Computed values

1. WF6_ad on the Si termination of tetragonal WSi2(112) already bearing W adatoms at an areal density of 18.5 nm⁻², lateral cell area: 1.24 nm²: rev-vdW-DF2 (remark: an adsorbed state may be short-lived; it may split as it lands; the layer is metastable) shortest bond from adsorbate W to surface W 2.77 Å, shortest bond from adsorbate F to surface W 2.04 Å, longest W-F bond length within the adsorbate 2.15 Å